DFT results

LDA predicts that Ba2SH2 (I4/mmm) has a calculated E$_g$ (direct) of 2.222 eV.